Q: What does r2SCAN meta-GGA give for the titanium molybdenum tantalum silicide TiMo₂TaSi₄ (Pmm2, #25) (under biaxial strain of -1.2% in the (100) plane)?
A: The a-axis lattice constant is 3.158 angstrom, the b lattice parameter is 7.863 angstrom, the c is 4.727 angstrom, the ρ is 7.540 g cm⁻³, the average distance from each atom to its closest neighbor is 2.581 angstrom and the shortest center-to-vertex distance in the Si coordination polyhedron is 2.558 angstrom.

Measurements on Cu2In (P63/mmc) find a formation enthalpy of -24 kJ/mol (η).
Task: estimate the PET-OMAD-S (machine-learned potential) result for Ni2In-type Cu₂In.
Answer: heat of formation 0.1 eV per atom

Q: What does DFT (PBEsol) give for CaPtSn (P213)?
A: The DOS near E_F (about ±0.4 eV) is 0.553 states/eV per atom.

Q: What does DFT (PBEsol) give for Au5Al2 (C2/c) (on the lattice of Cd5Al2)?
A: The DOS near E_F (about ±0.4 eV) is 0.334 states/eV per atom.

Task: estimate the HSEsol result for CrRu₂Rh₆ intermetallic (C2/m, #12) (under biaxial strain of -1.2% in the (001) plane).
Answer: DOS near E_F (about ±0.2 eV) 0.721 states/eV per atom, elastic strain energy 8.006 meV per atom and average in-plane stress (tensile positive) -8.677 GPa

Q: What does DFT (PBEsol) give for HgTlN₃O₆ (R3, #146)?
A: The hole effective mass (harmonic mean over directions) is 1.430 m₀.

Q: What does r2SCAN meta-GGA give for W3ReO12 (I4mm)?
A: The average volume per atom is 14 Å³ per atom.

Task: estimate the r2SCAN0 result for Ag2ZnGeS2Se2 (Fmm2).
Answer: calculated direct band gap 2.041 eV

Task: estimate the DFT (PBEsol) result for RhCo₃Ni intermetallic (Imm2, #44).
Answer: total magnetic moment per atom 0.0 Bohr magnetons per atom

Q: What does GLLB-SC give for strontium trisulfide (Aea2, #41) (under biaxial strain of -2.4% in the (001) plane)?
A: The calculated E_gap is 2.4 eV.

Q: What does r2SCAN meta-GGA give for the yttrium iron iridium silicide YFeIrSi₂ (I4̄m2, #119) (under biaxial strain of -2% in the (001) plane)?
A: The a-axis lattice constant is 3.939 angstrom, the c is 9.842 angstrom, the ρ is 8.551 g cm⁻³, the average distance from each atom to its closest neighbor is 2.460 angstrom, the shortest center-to-vertex distance in the Y coordination polyhedron is 3.053 angstrom and the first-shell Y bond distance (max.) is 3.152 angstrom.

Task: estimate the r2SCAN meta-GGA result for the lanthanum indium oxide La₂InO₂ (I4/mmm, #139) (under biaxial strain of -1.6% in the (001) plane).
Answer: strain perpendicular to the (001) plane 1.546 %

Task: estimate the DFT (PBEsol) result for Ru₄CoPt₃Al₈ intermetallic (I4/mmm, #139).
Answer: DOS near E_F (about ±0.4 eV) 0.194 states/eV per atom

Q: What does MACE-MPA-0 (machine-learned potential) give for PbSnSb₂O₈ (C2/m, #12)?
A: The Hill shear modulus is 43.63 GPa, the E_VRH is 108.2 GPa, the Voigt-Reuss-Hill Poisson ratio ν_VRH is 0.240, the longitudinal sound velocity v_l (polycrystalline) is 4.394 km/s, the shear sound speed (polycrystalline) is 2.570 km/s and the Θ_D (elastic) is 347.1 K.

Task: estimate the r2SCAN+D3(BJ) result for WSeTe (P6̄m2, #187).
Answer: calculated E_gap 0.6 eV

Q: What does r2SCAN meta-GGA give for SrGeBr₆ (R3̄m, #166)?
A: The conduction-band effective mass is 0.33 m₀.